DFT results

According to HSE06, the complex formed by a Hf-for-Zr substitution and a Cl-for-O substitution in m-zirconium(IV) oxide (charge 0, spin 1/2, on the O site with 3 Zr at a mean 2.09 Å, about C1 symmetry, nucleus: Zr with 7 O at 2.06 to 2.29 Å, 3.12 Å from the atom with the most spin) (remark: hardly checked against measurements for such a metal; much of the isotropic part may be the PAW potential's error; the isotropic part is numerically unsure by about 3 MHz; the orbital term is left out, and may be large; the isotropic part lacks core polarization) has a principal ⁹¹Zr hyperfine value (smallest in size) of 16.2 MHz, a principal ⁹¹Zr hyperfine value (middle in size) of 32.6 MHz and a principal ⁹¹Zr hyperfine value (largest in size) of 40.1 MHz.